DFT results

Calculations on Pt substituting for Ru in RuNiSi4 [P4/mmm] (1 in 4) with GGA-PBE yield an a of 3.916 Å, a cell parameter along the c axis of 5.631 Å, an average nearest-neighbor distance at the 8-coordinate dopant site of 2.504 Å and a ΔV/V (per-atom volumes) of 1.007 %. With GGA-PBE, we obtain for a (010) surface slab of BaScGeSi (thickness t ≈ 8 Å (ordered-cell indices), Sn substitution at the outermost Ge sites) a WF of 3.11 eV. Calculations on a sheet of MoSTe [P63mc] (2 layers) with PBE+D3(BJ) yield a cleavage energy Ecl of 0.80 J m⁻². With GGA-PBEsol, we obtain for FePdSn3Pb [C2] an average DOS within approximately ±0.4 eV of the Fermi level of 0.642 states/eV per atom, a spin polarization near the Fermi level of -30.09 %, a largest local magnetic moment (spin contribution) of 1.882 μ_B and a formation energy referenced to the I422 phases of FePdPb4 and FePdSn4 of 18.43 meV per atom. With rVV10, we obtain for a free-standing 2D crystal of MnFeSSe [Pmm2] (thickness of 2 layers) (remark: doubtful: the run may have ended in a false, metastable or unconverged electronic or spin state) a WF of 4.60 eV. Calculations on RuNiCu2Al4 [Cmmm] with GGA-PBE yield a K0 of 152 GPa. Calculations on a GaAlS3(100) slab [C2/m] (15.1-Å-thick slab) with GGA-PBEsol yield a surface formation energy of 0.15 J m⁻². Calculations on a neutral Cd vacancy defect (Vac_Cd) (site 1 of 5) in Cd5HgSe5Te [P3m1] (supercell size: 36 atoms, reference: pure elements) with DFT-LDA (remark: doubtful: it includes the strain energy of another functional's geometry) yield a formation energy of 2.17 eV. Calculations on a free-standing 2D crystal of SnGeTe2Se2 with GGA-PBE yield a ΔHf of -0.06 eV atom⁻¹. Calculations on a neutral Se vacancy (site 1 of 2) in a sheet of As2Se3 (30-atom cell) with HSEsol yield an E_vac − E_VBM of 5.81 eV. With vdW-DF, we obtain for an As-on-Te substitution (As_Te) in Cd3S2Te [P3m1] (1 in every 4, with -3% equibiaxial strain parallel to (0001) in the ordered crystal's frame) (remark: doubtful: the moment doesn't fit the electron count, so bands are partly filled on this k-mesh) a net spin magnetic moment per cell of 0.553 μ_B and a largest local magnetic moment (spin contribution) of 0.211 μ_B. Calculations on a Ga-on-Cr substitution (Ga_Cr) in a sheet of GeCrTe3 (1 of 6 replaced) with GGA-PBE yield a net spin magnetic moment per cell of 15 μ_B and a largest local magnetic moment (spin contribution) of 2.801 μ_B.